Calculated properties

Formula	Space group	System	Theory	Remark	Result
monoclinic Cu<sub>2</sub>In<sub>2</sub>Te<sub>3</sub>S	No. 5	-	r2SCAN+rVV10	-	highest phonon frequency 297 cm-1; highest longitudinal phonon frequency at gamma 297 cm-1; mean phonon frequency 134 cm-1; Debye temperature of the mean phonon frequency 258 K; widest phonon gap 87 cm-1; zero point energy 25.0 meV/atom
Zr3O3N2	Cmcm	-	r²SCAN	-	strongest infrared line 434 cm-1; strongest infrared line's intensity 4933 km/mol; total infrared intensity 13471 km/mol; highest polar longitudinal frequency 782 cm-1
monoclinic BaSe<sub>2</sub>O<sub>5</sub>	No. 14	hole-type charge carriers	r2SCAN + SOC	The holes are so heavy that they may hop rather than move in bands, which the calculation assumes	Seebeck coefficient at 900 K (doping 1e+18 per cm³) 822 μV/K; Seebeck coefficient at 900 K (doping 1e+19 per cm³) 624 μV/K; Seebeck coefficient at 900 K (doping 1e+20 per cm³) 425 μV/K; Seebeck coefficient at 900 K (doping 1e+21 per cm³) 227 μV/K
rhombohedral Mg<sub>2</sub>ZnTeO<sub>6</sub>	No. 146	600 K	r²SCAN	-	lattice thermal conductivity (a) 3.5 W/(m K); lattice thermal conductivity (b) 3.5 W/(m K); lattice thermal conductivity (c) 3.2 W/(m K)
monoclinic CaBiCuS<sub>3</sub>	No. 11	hole-type charge carriers	HSE06 + SOC	-	Seebeck coefficient at 600 K (doping 1e+18 per cm³) 674 μV/K; Seebeck coefficient at 600 K (doping 1e+19 per cm³) 475 μV/K; Seebeck coefficient at 600 K (doping 1e+20 per cm³) 274 μV/K; Seebeck coefficient at 600 K (doping 1e+21 per cm³) 62 μV/K
tetragonal Nb<sub>2</sub>Te	No. 129	-	r²SCAN	-	superconducting temperature at other mu star (0.10) 12 K; superconducting temperature at other mu star (0.16) 8.0 K
rhombohedral Sc<sub>4</sub>RhIr<sub>2</sub>	No. 166	-	r²SCAN	-	resistivity at 300 K 23.0 μΩ cm
trigonal Ho<sub>2</sub>O<sub>2</sub>(CN<sub>2</sub>)	No. 164	hole-type charge carriers	r2SCAN + SOC	-	Seebeck coefficient at 600 K (doping 1e+18 per cm³) 796 μV/K; Seebeck coefficient at 600 K (doping 1e+19 per cm³) 598 μV/K; Seebeck coefficient at 600 K (doping 1e+20 per cm³) 399 μV/K; Seebeck coefficient at 600 K (doping 1e+21 per cm³) 204 μV/K
monoclinic Li(H<sub>2</sub>SeO<sub>3</sub>)(HSeO<sub>3</sub>)	No. 7	CB electrons	HSE06 + SOC	-	Seebeck coefficient at 600 K (doping 1e+18 per cm³) -708 μV/K; Seebeck coefficient at 600 K (doping 1e+19 per cm³) -510 μV/K; Seebeck coefficient at 600 K (doping 1e+20 per cm³) -314 μV/K; Seebeck coefficient at 600 K (doping 1e+21 per cm³) -133 μV/K
tetragonal Ag<sub>3</sub>AsSe<sub>4</sub>	No. 121	CB electrons	r2SCAN + SOC	The undoped crystal's own electrons and holes change the coefficient by 10 μV/K or more up to 10¹⁸ per cm³ at 300 K, up to 10¹⁹ at 600 K and up to 10²⁰ at 900 K, and the second set's often at heavier doping and lower temperature too. Those values hang on the gap, and on giving electrons and holes the same relaxation time. r2SCAN usually makes a gap too narrow. HSE06 gives these bands a gap of 0.56 eV	highest power factor over relaxation time (with a coefficient of at least 100 microvolt per K, 600 K) 13 ×10¹⁰ W/(m K² s)
chalcopyrite AgGaSe<sub>2</sub>	-	hole-type charge carriers	r2SCAN + SOC	The undoped crystal's own electrons and holes change the coefficient by 10 μV/K or more up to 10¹⁸ per cm³ at 900 K, and the second set's often at heavier doping and lower temperature too. Those values hang on the gap, and on giving electrons and holes the same relaxation time. r2SCAN usually makes a gap too narrow. HSE06 gives these bands a gap of 1.37 eV	Seebeck coefficient at 600 K (doping 1e+18 per cm³) 609 μV/K; Seebeck coefficient at 600 K (doping 1e+19 per cm³) 415 μV/K; Seebeck coefficient at 600 K (doping 1e+20 per cm³) 240 μV/K; Seebeck coefficient at 600 K (doping 1e+21 per cm³) 115 μV/K
orthorhombic SrCaZnSbAs	No. 36	-	r2SCAN+rVV10 and r2SCAN	-	strongest infrared line 178 cm-1; strongest infrared line's intensity 401 km/mol; total infrared intensity 1269 km/mol; highest polar longitudinal frequency 236 cm-1